Crystal, Space group, Case, Method, Result
CoRuMo, Amm2, "biaxial ε∥ = +0.5%, (001) plane", PBEsol, V/N 13 Å³/atom
GaCoRuZr, F-43m, -, optPBE-vdW, lowest zone-center optical phonon frequency (negative if imaginary) 180.5 cm⁻¹